Calculations on Cu1 La1 Lu2 (space group P4mm) with BEEF-vdW yield a cell volume per atom of 27.1 Å3/atom.
Calculations on H4 Lu2 S2 Sr1 (space group I4/mmm) with AM05 yield a cell volume per atom of 14.2 Å3/atom.